Simulation summary

1. InPF6 (R-3, no. 148): HSE calculated Eg 5.96 eV
2. Mo5Ge3 (molybdenum germanide) (I4/mcm, no. 140), at 4 GPa: GGA-PBEsol calculated Eg 0.00 eV; vs expt.: Mo5Ge3 (I4/mcm) at ambient pressure: band gap 0 eV (metallic, no gap)
3. SnClI (Pnma), +1% uniaxial strain along [010], other dimensions held: HSE06@PBE calculated Eg 3.09 eV
4. Rb2AsGeH (P21/m): mBEEF calculated Eg 0.84 eV
5. CaSb (P63/mmc), +1.5% biaxial strain in the (0001) plane: LAK calculated Eg 0.00 eV
6. In2Al6Sb5As3 (P3m1, no. 156), -1% equibiaxial strain in (0001): PBEsol+D3(BJ) calculated Eg 0.00 eV
7. Cu2Ti3O8 (C2/m): HSE calculated Eg 3.10 eV
8. La2SbSe (Fd-3m, no. 227): OFR2 calculated Eg 0.00 eV